DFT results

crystal  symmetry  case  theory  result
monoclinic ZrO$_2$  P2$_1$/c, no. 14  Ca–F complex ($\mathrm{Ca_{Zr}}$–$\mathrm{F_{i}}$), charge -3, atom: Ca with 7 O at 2.25 to 2.48 Å and 1 F at 2.47 Å, part of the defect  r²SCAN  ground-state partial charge on calcium from Bader analysis 1.58 e
hexagonal Os  P6$_3$/mmc, no. 194  Ca diffusion by exchange with a vacancy, on Os's site, paired with a vacancy of Os  r²SCAN  net Bader charge of the Ca atom in the transition state 1.17 e; local magnetic moment on Ca in the transition state 0 μB; V$_{rel}$ (saddle point) 6.2 Å^3; minimum Ca-Os distance at the transition state 2.68 Å